First-principles data

Calculations on Pm-3m TbMg(100) on Fm-3m Al(100) with r²SCAN+rVV10 yield a separation work of 2.40 J/m2, a minimum atom–atom distance between film and substrate of 2.82 Å and a work function of TbMg minus that of Al of -1.47 eV.